Simulation summary

Boltzmann equation in PET-MAD (on a structure that the potential relaxed and DFT didn't) predicts that La₂HgO₄ [P3̄m1, trigonal] (temperature: 300) has a mean lattice thermal conductivity at 300 K by the Boltzmann equation in a learned potential of 6.20 W/(m K), a lattice thermal conductivity in its best direction at 300 K by the Boltzmann equation in a learned potential of 6.80 W/(m K), a lattice thermal conductivity in its worst direction at 300 K by the Boltzmann equation in a learned potential of 5.10 W/(m K), a ratio of the best direction's lattice thermal conductivity to the worst's at 300 K by the Boltzmann equation in a learned potential of 1.34, a mean lattice thermal conductivity with one isotope of each element at 300 K by the Boltzmann equation in a learned potential of 6.20 W/(m K) and a mean width of the phonons, as a share of their frequency, at 300 K by the Boltzmann equation in a learned potential of 2.7 %.

DFT (PBEsol) predicts that K5CdP [P-6m2] has a resistivity at 300 K of a square wire 8 nm wide of 28.7 μΩ cm.

r2SCAN meta-GGA predicts that Nb3GeC [Cmcm] has a bulk modulus of 220 GPa.

r²SCAN, from the Fermi surface predicts that La₃GeN [Pnma, orthorhombic] has a mean plasma frequency of 1.84 eV.

r²SCAN+D4 gives Ga₃AsO₆ [Pm, monoclinic] a formation energy of -1.86 eV per atom.

r2SCAN meta-GGA gives CaAl₂Se₄ [P4/nbm, tetragonal] a volume of 25.3 Å³ per atom.

r²SCAN+D3 gives NH3F [R-3m] a volume of 7.9 Å³ per atom.

r2SCAN meta-GGA gives Na₃AgSn₂O₆ [C2/m, monoclinic] a calculated least direct gap of 1.27 eV.